Calculated properties

* C33H24N4 (P1): r²SCAN + SOC valence-band spin splitting 0.00 meV, conduction-electron spin splitting 0.00 meV
* BaNiS2 (Cmcm): r²SCAN theoretical Eg (direct) 0.15 eV
* AuFrBr4 (P2_1/c): r²SCAN+rVV10 average Bader charge of Fr 0.86 e, average Bader charge of Au 0.53 e, average Bader charge of Br -0.35 e
* Ti4FeIr5 (P4/mmm): r²SCAN average Bader charge of Ti 1.57 e, average Bader charge of Fe 0.61 e, average Bader charge of Ir -1.38 e
* UTeF (P-6m2): r²SCAN U–F nearest-neighbor distance 2.48 Å, U–Te nearest-neighbor distance 3.32 Å
* Ti3TaSe8 (R-3m): r²SCAN+rVV10 imaginary part of the dielectric constant due to interband transitions at 0.5 eV 13, imaginary part of the dielectric constant due to interband transitions at 0.75 eV 10, imaginary part of the dielectric constant due to interband transitions at 1 eV 11, imaginary part of the dielectric constant due to interband transitions at 1.25 eV 13, imaginary part of the dielectric constant due to interband transitions at 1.5 eV 18, imaginary part of the dielectric constant due to interband transitions at 2 eV 6.2
* GaAuNb (P2_1/m): r²SCAN C44 57.7 GPa, C55 50.7 GPa, C66 76.8 GPa, C15 -0.8 GPa, C25 7.5 GPa, C35 -14.2 GPa
* GdNaBr4 (P-1): r²SCAN+rVV10 hole effective mass along a direction 24° from [1−11] 1.3 mₑ, hole effective mass along a direction 17° from [10−1] 3.4 mₑ, hole effective mass along a direction 25° from [111] 4.5 mₑ
* ZnIr4Ca2As3 (P-4m2): r²SCAN volume-specific absorption cross-section σ_abs/V of a small sphere in H₂O (400–700 nm) 18 μm²/μm³, volume-specific absorption cross-section σ_abs/V of a small sphere in H₂O (700–1350 nm) 4.9 μm²/μm³
* CaBa2B18 (P4/mmm): r²SCAN absolute value of the nuclear quadrupole coupling constant of calcium 0.065 MHz, highest-frequency Ca NQR line 0.014 MHz
* Ba2Rh2In3 (C2/m): r²SCAN 5p-projected electron count per In site in the occupied bands 2.3, centre of gravity of the occupied In 5p states with respect to the Fermi energy -2.53 eV
* FeP3 (P-1): r²SCAN C44 145 GPa, C55 115 GPa, C66 133 GPa, C14 5.5 GPa, C15 19.5 GPa, C16 17.7 GPa